Simulation summary

rhombohedral ScAl5C4O (R3m, No. 160); TASK; computed difference between the minimum direct gap and the fundamental gap with the TASK functional: 0.81 eV
orthorhombic potassium nickel oxide K2NiO3 (Cmcm, No. 63), (112) face, no spin; r2SCAN+U; surface energy γ: 1.20 J/m^2
rhombohedral InGeSe (R-3m, No. 166); r2SCAN's bands fitted to HSE06's (with spin-orbit coupling); band gap used in the calculation (HSE06 with spin-orbit coupling): 0.72 eV
tetragonal Zn2AuInSn2Te8 (P-4, No. 81), temperature: 600, bands: hse06, carriers: electrons, doping: 19; strained cells' stresses (r2SCAN+rVV10); longitudinal modulus used as AMSET input: 53 GPa
orthorhombic Ta-Mo-Ga-Sn compound Ta8MoGa2Sn (Cccm, No. 66); r²SCAN; ΔEf: -0.11 eV per atom
orthorhombic sodium aluminum bismuth antimonide NaAlBiSb3 (Pnma, No. 62), temperature: 600, bands: hse06, carriers: holes, doping: 19; AMSET without the carriers' screening of phonons (r2SCAN's bands fitted to HSE06's, with spin-orbit coupling); Seebeck coefficient calculated with AMSET at 600 K and a hole concentration of 10¹⁹ cm⁻³: 228 uV/K; AMSET power factor S²σ at optimal hole doping at 600 K: 9.8 μW/(cm K²); doping-optimised p-type AMSET power factor along the most favourable axis at 600 K: 16.9 μW/(cm K²); p-type power factor anisotropy at 600 K (AMSET, best-axis peak over worst-axis value at the same doping): 24.6; p-type zT_max at 600 K for an assumed κ_lat: 0.44
orthorhombic calcium lanthanum neodymium oxide Ca2LaNdO4 (Imma, No. 74); r²SCAN; ΔEf: -3.04 eV per atom
monoclinic cesium indium arsenide CsInAs4 (C2, No. 5), temperature: 300; Boltzmann equation in r2SCAN+rVV10; directionally averaged lattice thermal conductivity κL at room temperature from the r2SCAN phonon BTE: 1.36 W m-1 K-1; worst-direction phonon thermal conductivity kph at room temperature (Boltzmann transport, r2SCAN): 0.56 W m-1 K-1; ratio of κL in the most conductive direction to that in the least conductive at room temperature (Boltzmann transport, r²SCAN): 3.71; mean relative phonon linewidth at room temperature (BTE, r2SCAN): 1.70 %; Wigner coherence term as a fraction of the total lattice thermal conductivity at room temperature (r2SCAN, Boltzmann transport): 3.32 %
tetragonal Sn4GePI (I-4, No. 82); r2SCANh; computed Eg: 0.22 eV
TlPbZrTaO6 (R3m), element: Zr; harmonic phonons in HSE06 (as a correction to r2SCAN's); lowest zone-center optical phonon frequency (HSE06, imaginary shown as negative): 50 cm⁻¹; highest Γ-point phonon frequency without LO-TO splitting (HSE06): 853 cm⁻¹; lowest phonon frequency at cell-doubling wavevectors (HSE06, negative if imaginary): 27 cm⁻¹; HSE06 imaginary soft-mode frequency (most negative value, 0 if none): 0 cm⁻¹; maximum phonon frequency (HSE06): 856 cm⁻¹; average phonon frequency (HSE06): 283 cm⁻¹
monoclinic Pd-Pt compound Pd2Pt (C2/m, No. 12), (100) face; r2SCAN+rVV10; WF: 5.46 eV
trigonal yttrium scandium carbide Y2ScC2 (P-3m1, No. 164); r2SCAN+D4; ΔEf: -0.45 eV per atom